Compound, Space group, Case, Method, Remark, Result
atomic fluorine adsorbed on the Al–Sc-terminated (111) surface of Al3Sc, -, "1.1 fluorine atoms per square nanometre, energetically most favourable site", rev-vdW-DF2, -, vibrational frequency of F in the fixed host (lowest of three modes) 110 cm⁻¹; vibrational frequency of F in the fixed host (middle of three modes) 259 cm⁻¹; vibrational frequency of F in the fixed host (highest of three modes) 369 cm⁻¹
amorphous In-Zn oxide (In:Zn = 1:1), -, "In atom (bonded to 5 O and 1 H; to 5 O without the defect; 1.84 Å from the defect) at interstitial H (charge -1; as H on metal; nearest metals Zn at 1.7 Å, In at 1.8 Å, Zn at 2.5 Å, In at 2.8 Å and Zn at 3.3 Å)", DFT-r2SCAN, "not checked against measurements; a learned potential made the glass; usually not the lowest form at this charge; without the cell's charged background, about 0.2 eV higher per unit of positive charge; with the core hole its sign may differ", initial-state In 1s binding-energy shift (relative to its element's mean in the defect-free film) 0.09 eV; initial-state In 1s binding-energy shift (relative to the same atom without the defect) -0.22 eV
amorphous Ga-Zn oxide (Ga:Zn = 1:1), -, "O atom (neighbours Ga at 1.88 Å (which has 4 O), Ga at 1.91 Å (4 O), Zn at 2.13 Å (4 O), Zn at 2.28 Å (4 O); 2.75 Å from the defect) at interstitial H (charge -1; as H on metal; nearest metals Zn at 1.6 Å, Ga at 2.6 Å, Zn at 2.6 Å, Zn at 3.0 Å and Ga at 3.1 Å)", HSE06 on r2SCAN geometries, "such values missed their lab check; a learned potential made the glass; usually not the lowest form at this charge; the sign means little, as η is near 1", quadrupole coupling C_Q of ¹⁷O -3.64 MHz; field-gradient asymmetry η 0.96
gaseous B(CF3)Cl2⁺, -, "doublet, cation of: dichloro(trifluoromethyl)borane", ωB97X-D3(BJ), -, Hirshfeld charge on the B atom 0.26 e; Hirshfeld charge on the trifluoromethyl ligand 0.36 e; Hirshfeld charge on each Cl atom 0.19 e; Hirshfeld spin population on the B atom 0.15; Hirshfeld spin population on the trifluoromethyl ligand 0.63; Hirshfeld spin population on each Cl atom 0.11
2H-WS2, P63/mmc, "C on S's site next to C on S's site, 2H polytype, at the measured lattice, charge -2, atom: W with 2 C at 2.03 Å and 4 S at 2.39 Å, 2.0 Å from the defect", PBEsol ΔSCF on r2SCAN geometries, "such values missed their lab check, which had only other elements", core-level W 4f binding-energy shift (relative to the perfect crystal) -1.32 eV
the reaction MoCl5* + H* → MoCl4* + HCl* on Si-terminated tetragonal MoSi2(112) precovered with 7.3 H per nm², -, 1.24 nm² cell, RPBE//rev-vdW-DF2, "the layer rearranges into a higher form than its reference, and a lower one may exist; it may split as it lands; the surface itself rearranges; the barrier may be too low, as DFT didn't follow the whole path; DFT didn't follow the whole path", activation barrier from the separately adsorbed reactants 2.03 eV
dissociative electron capture by WI to give W + I⁻ in the gas phase, -, -, r2SCAN-D4//ωB97X-D3(BJ), not checked against measurements; a ground state's spin is unsure, thermochemical threshold energy at 0 K -0.10 eV
amorphous HfO2 with 6.7×10¹⁴ OH/cm², -, "reaction MoCl5 → MoCl4* + Cl*, 1.19 nm² surface unit cell", rev-vdW-DF2//r2SCAN+rVV10, not checked against measurements; one patch of a glass that a learned potential made; other bonds change too, reaction energy (from the separated reactants to the adsorbed products) -3.09 eV
second transition state in the aqueous cleavage of the Ga-O bond of [Ga(OH)3-OSi(OH)3]⁻ (a cluster model of a silicate of Ga) by HF, -, "3 further explicit waters, etchant at 1 mol/L, a path on which the metal first binds the new group; at this point: 2 H transfers", B3LYP-D4/C-PCM, -, Ga-O distance (bond to the leaving group) 2.029 Å; magnitude of the imaginary frequency 132 cm-1
gas-phase dissociation ZnCpCl → ZnCp + Cl, -, -, B2GP-PLYP-D3(BJ)//ωB97X-D3(BJ), not checked against measurements, bond dissociation energy at 0 K 4.29 eV
the Σ5 (310)[001] symmetric tilt grain boundary in bcc Mo, -, "pulled along its normal at 0 K with the lateral lattice held, 52-site bicrystal 5.2 Å across at its narrowest with boundaries 13 Å apart, 450 eV cutoff, strain counted from the clean bicrystal's length, tension positive", DFT-PBEsol, not fully relaxed, normal stress (at 12% strain) 16.4 GPa
β-Si3N4, -, "Si-site Pd, charge-state-specific ground-state geometry", DFT-r2SCAN, the spin is unsure; not checked against measurements, transition level above valence band (-1/-2) 2.25 eV; pressure coefficient of the transition level's height above the valence band (-1/-2) 11 meV/GPa; pressure coefficient of the transition level's depth below the conduction band (-1/-2) 3 meV/GPa
gas-phase reaction Al(tBu)Cl2 → AlHCl2 + Me2C=CH2, -, -, transition-state theory on ωB97M-V//PBE0-D3(BJ), not checked against measurements, log10 of the high-pressure rate constant in s⁻¹ (200 °C) -4.9; log10 of the high-pressure rate constant in s⁻¹ (300 °C) -1.9; log10 of the high-pressure rate constant in s⁻¹ (400 °C) 0.2
the reaction SiHOC(CH3)(CHC(CH3)(O))* → acac* + SiH* on Si-terminated IrSi(011) (axes b < a < c), -, acac: acetylacetonate, rev-vdW-DF2, a much lower path may exist, O-Si distance in the transition state (breaking bond) 2.53 Å; magnitude of the transition state's imaginary frequency (rigid slab) 13 cm-1; net Bader charge on the adsorbate in the transition state -0.02 e; zero-point correction to the forward barrier -0.08 eV
"Si(100)-(2×1), with one H on each dimer atom", -, "Al atom (in C4H10Al; bonded to 2 C, and to Si of the surface) of the adsorbed product of the step Si-H* + AlEt3 → Si-AlEt2* + C2H6, coverage 0.85 per nm²", PBEsol ΔSCF on r2SCAN+rVV10 geometries, "its lab check passed, but had no case like this; its calibration, in a metal, may not carry over; the product may have lower forms", "core-level Al 2p3/2 binding energy (from the vacuum level of the adsorbate-free surface, calibrated to one measured line) 77.81 eV"
interstitial H in amorphous In-Ga oxide (In:Ga = 2:1), -, mean over O sites bonded to 1 In + 2 Ga, DFT-r2SCAN, a learned potential made the glass; not checked against measurements, energy relative to the average O site (charge +1) -0.07 eV
Cu, Fm-3m, "random distribution of interstitial carbon, 2.9 defects per 100 lattice sites", DFT-PBEsol, -, density of states at the Fermi level 0.31 states/(eV atom)
gas-phase oxidative addition IrCp(CO) + H2 → IrH2Cp(CO), -, -, PW6B95-D3(BJ)//ωB97X-D3(BJ), the same calculation in ωB97M-V missed its lab check on transition metals' reaction enthalpies; strong spin-orbit coupling is left out, reaction enthalpy at 298 K -237.2 kJ/mol
"HfO2 in the polar orthorhombic Pca2_1 structure with Y replacing 6.25% and Gd replacing 6.25% of the cations, charge-balanced by vacancies on 3.12% of the O sites", -, "fully relaxed Hf28Y2Gd2O62 supercell, one special quasi-random structure", r2SCAN+rVV10, not checked against measurements, lattice constant a 5.252 Å; lattice constant b 5.060 Å; lattice constant c 5.113 Å
the reaction Ir(EtCp)(cod)* + H* → Ir(cod)* + EtCpH* on Al/Ir-terminated IrAl(110), -, "EtCpH: 1-ethylcyclopentadiene, cod: 1,5-cyclooctadiene", harmonic transition-state theory on rev-vdW-DF2, "this method missed its lab check on barriers; the path may rise further; a lower path, on which other bonds change too, may exist; only an estimate, as no saddle converged", "log10 of the forward rate constant in s⁻¹ (200 °C, per site at unit coverages) -5.1; log10 of the forward rate constant in s⁻¹ (300 °C, per site at unit coverages) -1.9; log10 of the forward rate constant in s⁻¹ (400 °C, per site at unit coverages) 0.3; log10 of the backward rate constant in s⁻¹ (300 °C, per site at unit coverages) -17.6"
formation of the CH3OCF2⁺/F⁻ ion pair in electron collisions with free CF3OCH3 molecules, -, parent molecule: methyl trifluoromethyl ether, r2SCAN-D4//ωB97X-D3(BJ), not checked against measurements, thermochemical threshold energy at 0 K 9.31 eV
CsCu4S3, P4/mmm, at the r2SCAN equilibrium geometry, LAK, -, mean Fermi velocity 2.43 ×10⁵ m/s
a free-standing (110) film of 6 cation layers cut from tetragonal (P42/nmc) Hf0.5Zr0.5O2, -, "indexed on a 3.6 × 3.6 × 5.2 Å cell, Hf and Zr in alternate planes, with 2 × (O replaced by 2 F) on each face per 26 Å² cell", r2SCAN on r2SCAN+rVV10 geometries, not checked against measurements; it may have no barrier to the lower form; only metastable, "surface energy (mean of both faces, relative to the crystal and free HF and H2O at 0 K) -1.5 J/m²; energy relative to the bulk monoclinic (P21/c) phase and free HF and H2O at 0 K -299.4 meV per cation; energy change from the bare film (per O replaced by 2 F, taking up HF and giving off H2O, negative if favorable) -2.812 eV; magnitude of the difference between its faces' vacuum levels 0.00 eV"
amorphous SiO2 with 4.1 OH per nm², -, "full inhibitor layer of (dimethylamino)trimethylsilane (bound by SiMe3(NMe2) + H* → SiC3H9* + C2H7N), 1.45 nm² cell, 2.8 molecules per nm²", rev-vdW-DF2//r2SCAN+rVV10, r2SCAN+rVV10 missed its lab check on layers' densities and losses; one patch of a glass that a learned potential made; the slab has a lower form, mean reaction energy per molecule -0.80 eV; reaction energy of putting back the most weakly held molecule -0.54 eV